Computed values

formula; symmetry; case; functional; remark; defect formation energy [eV]
tetragonal Ba₂AuCu₃As₄; P4̄m2; neutral gold antisite on the copper site (Au_Cu) (4-fold site), supercell size: 40 atoms, reference: pure elements; r2SCAN+SOC; doubtful: it includes the strain energy of another functional's geometry; 0.00
tetragonal Mg₉In₂Al; P4/mmm; neutral aluminum antisite on the indium site (Al_In), supercell size: 48 atoms, reference: pure elements; r2SCAN+SOC; doubtful: it includes the strain energy of another functional's geometry; 0.52
tetragonal Mg₅RhCu₄; P4/mmm; neutral copper vacancy (V_Cu) (14-fold site), supercell size: 40 atoms, reference: pure elements; DFT (PBEsol); -; 0.48
rhombohedral La₈As₃PSe₄; R3̄m; neutral hydrogen interstitial (Hᵢ), supercell size: 32 atoms, reference: pure elements; DFT (PBEsol); -; -0.04
rhombohedral Cd₄Hg₂SSe₅; R3; neutral mercury vacancy (V_Hg) (site 2 of 2), supercell size: 24 atoms, reference: pure elements; SevenNet-l3i5 (machine-learned potential); -; 1.84
ZrNi4Ag; F-43m; neutral Ag-on-Ni antisite, 24-atom cell, from the pure elements; vdW-DF-C09; doubtful: it includes the strain energy of another functional's geometry; 1.20
tetragonal Ni₆Zn₂C; P4/mmm; neutral oxygen interstitial (Oᵢ), supercell size: 36 atoms, reference: pure elements; HSE06 hybrid DFT; doubtful: it includes the strain energy of another functional's geometry; 0.46
MgSn₃O₄; -; neutral tin vacancy (V_Sn) (site 1 of 2) in a sheet, supercell size: 32 atoms, reference: pure elements; DFT (PBEsol); -; 2.86
trigonal HfZrSbAs; P3̄m1; neutral arsenic vacancy (V_As) (next to 6 Hf), supercell size: 32 atoms, reference: pure elements; SevenNet-l3i5 (machine-learned potential); -; 3.26
monoclinic Hf₄GaN₂; P2₁/m; neutral hafnium vacancy (V_Hf) (3-fold site), supercell size: 28 atoms, reference: pure elements; r2SCAN meta-GGA; -; 2.13
tetragonal InSb₂O₄Br; P4/mmm; neutral oxygen vacancy (V_O), supercell size: 32 atoms, reference: pure elements; TM; doubtful: it includes the strain energy of another functional's geometry; 4.31
Ba2In2O5; Pmm2; neutral O vacancy (site 4 of 4), 36-atom cell, from the pure elements; r2SCAN meta-GGA; -; 2.90